First-principles data

We ran r2SCAN meta-GGA on NbRuB (Pmma) and found that its ratio of absorption cross-section to particle volume for a small sphere suspended in water at wavelengths of 400 to 700 nm is 7.6 μm²/μm³ and its ratio of absorption cross-section to particle volume for a small sphere suspended in water at wavelengths of 700 to 1350 nm is 2.8 μm²/μm³.

When ZrAuZnGa (Pmmm) is calculated with r2SCAN meta-GGA, the ratio of absorption cross-section to particle volume for a small sphere suspended in water at wavelengths of 400 to 700 nm is 15 μm²/μm³ and the ratio of absorption cross-section to particle volume for a small sphere suspended in water at wavelengths of 700 to 1350 nm is 7.0 μm²/μm³.

We ran r2SCAN meta-GGA on Pd$_{5}$Bi$_{2}$Se$_{2}$ (C2/m) and found that its ratio of absorption cross-section to particle volume for a small sphere suspended in water at wavelengths of 400 to 700 nm is 20 μm²/μm³ and its ratio of absorption cross-section to particle volume for a small sphere suspended in water at wavelengths of 700 to 1350 nm is 5.3 μm²/μm³.

We ran r2SCAN meta-GGA on Cr3AlC2 (P63/mmc) and found that its ratio of absorption cross-section to particle volume for a small sphere suspended in water at wavelengths of 400 to 700 nm is 14 μm²/μm³ and its ratio of absorption cross-section to particle volume for a small sphere suspended in water at wavelengths of 700 to 1350 nm is 5.8 μm²/μm³.

We ran r2SCAN meta-GGA on Pd$_{12}$Au$_{3}$Sn (P4/mmm) and found that its ratio of absorption cross-section to particle volume for a small sphere suspended in water at wavelengths of 400 to 700 nm is 19 μm²/μm³ and its ratio of absorption cross-section to particle volume for a small sphere suspended in water at wavelengths of 700 to 1350 nm is 4.0 μm²/μm³.

When Mg5ZnIn (P4/mmm) is calculated with r2SCAN meta-GGA, the ratio of absorption cross-section to particle volume for a small sphere suspended in water at wavelengths of 400 to 700 nm is 8.3 μm²/μm³ and the ratio of absorption cross-section to particle volume for a small sphere suspended in water at wavelengths of 700 to 1350 nm is 2.6 μm²/μm³.

We ran r2SCAN meta-GGA on WPd4Cu (Pmmm) and found that its ratio of absorption cross-section to particle volume for a small sphere suspended in water at wavelengths of 400 to 700 nm is 10 μm²/μm³ and its ratio of absorption cross-section to particle volume for a small sphere suspended in water at wavelengths of 700 to 1350 nm is 3.2 μm²/μm³.

We ran r2SCAN meta-GGA on La$_{2}$Ag$_{2}$Au$_{3}$ (Cmcm) and found that its ratio of absorption cross-section to particle volume for a small sphere suspended in water at wavelengths of 400 to 700 nm is 26 μm²/μm³ and its ratio of absorption cross-section to particle volume for a small sphere suspended in water at wavelengths of 700 to 1350 nm is 5.4 μm²/μm³.

When YAu$_{2}$ (I4/mmm) is calculated with r2SCAN meta-GGA, the ratio of absorption cross-section to particle volume for a small sphere suspended in water at wavelengths of 400 to 700 nm is 18 μm²/μm³ and the ratio of absorption cross-section to particle volume for a small sphere suspended in water at wavelengths of 700 to 1350 nm is 5.9 μm²/μm³.

We ran r2SCAN meta-GGA on CaCdSn (P-62m) and found that its ratio of absorption cross-section to particle volume for a small sphere suspended in water at wavelengths of 400 to 700 nm is 12 μm²/μm³ and its ratio of absorption cross-section to particle volume for a small sphere suspended in water at wavelengths of 700 to 1350 nm is 1.6 μm²/μm³.

When Pd$_{6}$In$_{2}$B (P4/mmm) is calculated with r2SCAN meta-GGA, the ratio of absorption cross-section to particle volume for a small sphere suspended in water at wavelengths of 400 to 700 nm is 21 μm²/μm³ and the ratio of absorption cross-section to particle volume for a small sphere suspended in water at wavelengths of 700 to 1350 nm is 3.9 μm²/μm³.

When In$_{15}$Sn$_{4}$Bi (P4/mmm) is calculated with r2SCAN meta-GGA, the ratio of absorption cross-section to particle volume for a small sphere suspended in water at wavelengths of 400 to 700 nm is 4.8 μm²/μm³ and the ratio of absorption cross-section to particle volume for a small sphere suspended in water at wavelengths of 700 to 1350 nm is 1.2 μm²/μm³.

We ran r2SCAN meta-GGA on AlTa$_{3}$S$_{6}$ (P6$_{3}$/mcm) and found that its ratio of absorption cross-section to particle volume for a small sphere suspended in water at wavelengths of 400 to 700 nm is 7.7 μm²/μm³ and its ratio of absorption cross-section to particle volume for a small sphere suspended in water at wavelengths of 700 to 1350 nm is 0.93 μm²/μm³.

When Y$_{4}$CPS$_{2}$ (P2/m) is calculated with r2SCAN meta-GGA, the ratio of absorption cross-section to particle volume for a small sphere suspended in water at wavelengths of 400 to 700 nm is 12 μm²/μm³ and the ratio of absorption cross-section to particle volume for a small sphere suspended in water at wavelengths of 700 to 1350 nm is 16 μm²/μm³.

When Sc$_{2}$Cu$_{2}$Ga$_{3}$ (Cmcm) is calculated with r2SCAN meta-GGA, the ratio of absorption cross-section to particle volume for a small sphere suspended in water at wavelengths of 400 to 700 nm is 20 μm²/μm³ and the ratio of absorption cross-section to particle volume for a small sphere suspended in water at wavelengths of 700 to 1350 nm is 6.3 μm²/μm³.

When Y$_{12}$Pd$_{6}$Bi (Im-3) is calculated with r2SCAN meta-GGA, the ratio of absorption cross-section to particle volume for a small sphere suspended in water at wavelengths of 400 to 700 nm is 19 μm²/μm³ and the ratio of absorption cross-section to particle volume for a small sphere suspended in water at wavelengths of 700 to 1350 nm is 5.3 μm²/μm³.

We ran r2SCAN meta-GGA on Ba$_{3}$Zn$_{2}$Ge$_{4}$ (C2/m) and found that its ratio of absorption cross-section to particle volume for a small sphere suspended in water at wavelengths of 400 to 700 nm is 13 μm²/μm³ and its ratio of absorption cross-section to particle volume for a small sphere suspended in water at wavelengths of 700 to 1350 nm is 5.1 μm²/μm³.

We ran r2SCAN meta-GGA on La$_{2}$MnCuAs$_{2}$O$_{2}$ (P-4m2) and found that its ratio of absorption cross-section to particle volume for a small sphere suspended in water at wavelengths of 400 to 700 nm is 6.7 μm²/μm³ and its ratio of absorption cross-section to particle volume for a small sphere suspended in water at wavelengths of 700 to 1350 nm is 5.2 μm²/μm³.

When Ti$_{4}$PS$_{5}$ (C2/m) is calculated with r2SCAN meta-GGA, the ratio of absorption cross-section to particle volume for a small sphere suspended in water at wavelengths of 400 to 700 nm is 18 μm²/μm³ and the ratio of absorption cross-section to particle volume for a small sphere suspended in water at wavelengths of 700 to 1350 nm is 9.6 μm²/μm³.

We ran r2SCAN meta-GGA on Mo$_{2}$CuGa$_{5}$ (Cmmm) and found that its ratio of absorption cross-section to particle volume for a small sphere suspended in water at wavelengths of 400 to 700 nm is 5.7 μm²/μm³ and its ratio of absorption cross-section to particle volume for a small sphere suspended in water at wavelengths of 700 to 1350 nm is 1.9 μm²/μm³.

We ran r2SCAN meta-GGA on Zr2AsPS2 (Imm2) and found that its ratio of absorption cross-section to particle volume for a small sphere suspended in water at wavelengths of 400 to 700 nm is 7.6 μm²/μm³ and its ratio of absorption cross-section to particle volume for a small sphere suspended in water at wavelengths of 700 to 1350 nm is 5.1 μm²/μm³.

We ran r2SCAN meta-GGA on Zr$_{10}$GeBi$_{6}$ (P-31m) and found that its ratio of absorption cross-section to particle volume for a small sphere suspended in water at wavelengths of 400 to 700 nm is 15 μm²/μm³ and its ratio of absorption cross-section to particle volume for a small sphere suspended in water at wavelengths of 700 to 1350 nm is 5.0 μm²/μm³.

When CaMgRh$_{4}$ (F-43m) is calculated with r2SCAN meta-GGA, the ratio of absorption cross-section to particle volume for a small sphere suspended in water at wavelengths of 400 to 700 nm is 15 μm²/μm³ and the ratio of absorption cross-section to particle volume for a small sphere suspended in water at wavelengths of 700 to 1350 nm is 2.4 μm²/μm³.

When BaNiS2 (P4/nmm) is calculated with r2SCAN meta-GGA, the ratio of absorption cross-section to particle volume for a small sphere suspended in water at wavelengths of 400 to 700 nm is 12 μm²/μm³ and the ratio of absorption cross-section to particle volume for a small sphere suspended in water at wavelengths of 700 to 1350 nm is 7.2 μm²/μm³.

When Sc$_{2}$Ni$_{2}$Ge (Immm) is calculated with r2SCAN meta-GGA, the ratio of absorption cross-section to particle volume for a small sphere suspended in water at wavelengths of 400 to 700 nm is 16 μm²/μm³ and the ratio of absorption cross-section to particle volume for a small sphere suspended in water at wavelengths of 700 to 1350 nm is 6.2 μm²/μm³.

We ran r2SCAN meta-GGA on NiV2S4 (Fd-3m) and found that its ratio of absorption cross-section to particle volume for a small sphere suspended in water at wavelengths of 400 to 700 nm is 14 μm²/μm³ and its ratio of absorption cross-section to particle volume for a small sphere suspended in water at wavelengths of 700 to 1350 nm is 9.9 μm²/μm³.

We ran r2SCAN+rVV10 on CaLa$_{2}$Se$_{3}$ (Immm) and found that its ratio of absorption cross-section to particle volume for a small sphere suspended in water at wavelengths of 400 to 700 nm is 17 μm²/μm³ and its ratio of absorption cross-section to particle volume for a small sphere suspended in water at wavelengths of 700 to 1350 nm is 29 μm²/μm³.

When Pd$_{4}$Cu$_{3}$In (P4/mmm) is calculated with r2SCAN meta-GGA, the ratio of absorption cross-section to particle volume for a small sphere suspended in water at wavelengths of 400 to 700 nm is 21 μm²/μm³ and the ratio of absorption cross-section to particle volume for a small sphere suspended in water at wavelengths of 700 to 1350 nm is 5.0 μm²/μm³.

When Zr$_{8}$Co$_{2}$Pd (C2/m) is calculated with r2SCAN meta-GGA, the ratio of absorption cross-section to particle volume for a small sphere suspended in water at wavelengths of 400 to 700 nm is 13 μm²/μm³ and the ratio of absorption cross-section to particle volume for a small sphere suspended in water at wavelengths of 700 to 1350 nm is 4.1 μm²/μm³.

We ran r2SCAN+rVV10 on CdSnAsP (R3m) and found that its ratio of absorption cross-section to particle volume for a small sphere suspended in water at wavelengths of 400 to 700 nm is 6.9 μm²/μm³ and its ratio of absorption cross-section to particle volume for a small sphere suspended in water at wavelengths of 700 to 1350 nm is 2.5 μm²/μm³.

When HfNbSi (Pnma) is calculated with r2SCAN meta-GGA, the ratio of absorption cross-section to particle volume for a small sphere suspended in water at wavelengths of 400 to 700 nm is 13 μm²/μm³ and the ratio of absorption cross-section to particle volume for a small sphere suspended in water at wavelengths of 700 to 1350 nm is 4.6 μm²/μm³.

We ran r2SCAN meta-GGA on Ag2AuZn (P4/mmm) and found that its ratio of absorption cross-section to particle volume for a small sphere suspended in water at wavelengths of 400 to 700 nm is 25 μm²/μm³ and its ratio of absorption cross-section to particle volume for a small sphere suspended in water at wavelengths of 700 to 1350 nm is 1.2 μm²/μm³.